Task: estimate the DFT-r2SCAN result for Te on Si's site next to interstitial O in diamond cubic Si (Fd-3m) (charge 0, Cs symmetry, local vibrational mode: the highest of 2, an asymmetric Si-O-Si stretch).
Answer: share of the mode's kinetic energy (on the defect's O) 0.80, share of the mode's kinetic energy (on a Si 1.60 Å from the defect's O) 0.13, share of the mode's kinetic energy (on a Si 1.63 Å from the defect's O) 0.08 and angle of the motion from a ⟨111⟩ direction (for the defect's O) 4 degrees

Q: What does DFT-r2SCAN give for N on O's site in α-quartz SiO2 (P3221) (charge +1, C1 symmetry, local vibrational mode: the only one, an asymmetric Si-N-Si stretch, in a phonon gap) (remark: may lie within the host's longitudinal optical band)?
A: The share of the mode's kinetic energy (on the defect's N) is 0.77, the share of the mode's kinetic energy (on a Si 1.79 Å from the defect's N, the higher in share of 2 such) is 0.11, the share of the mode's kinetic energy (on a Si 1.79 Å from the defect's N, the lower in share of 2 such) is 0.09 and the angle of the motion from the c axis (for the defect's N) is 54 degrees.

Task: estimate the DFT-r2SCAN result for a nearest-neighbor Fᵢ–Al_Si pair in 4H-SiC (4H polytype, charge 0, Cs symmetry, local vibrational mode: the 2nd highest of 4, mostly of atoms other than the defect's F and Al, in a phonon gap).
Answer: share of the mode's kinetic energy (on a C 2.36 Å from the defect's Al) 0.52, share of the mode's kinetic energy (on a C 1.96 Å from the defect's Al) 0.11, share of the mode's kinetic energy (on a C 1.93 Å from the defect's Al) 0.05, share of the mode's kinetic energy (on a C 1.92 Å from the defect's Al) 0.05 and share of the mode's kinetic energy (on a Si 2.61 Å from the defect's Al) 0.02

Task: estimate the DFT-r2SCAN result for a nearest-neighbor Hᵢ–Si_Ga pair in GaN (charge 0, Cs symmetry, local vibrational mode: the 11th highest of 11, in a phonon gap).
Answer: share of the mode's kinetic energy (on an N 1.94 Å from the defect's Si) 0.02 and angle of the motion from the c axis (for the defect's Si) 49 degrees